DFT results

r²SCAN+rVV10 run on one In atom on free-standing monolayer 1H-MoSe2 with two neighbouring empty Se columns (remark: not checked against measurements; leaving the opening costs more) finished: through-plane migration barrier across the sheet from the landing site = 0.62 eV
DFT-PBEsol run on periclase (magnesium monoxide), P at the O position, neutral, 1 unpaired electron (remark: sensitive to a small gap between the defect's levels) finished: P–Mg stretching force constant for the 6 nearest Mg neighbors = 9.4 eV/Å²